[ωB97X-D3(BJ)] gas-phase abstraction Ni(Me-amd)2 + H → Ni(CH3NC(CH3)NCH2)(Me-amd) + H2, Me-amd: N,N'-dimethylacetamidinate (remark: spin-contaminated): q_Ni (Hirshfeld, product 1) = 0.20 e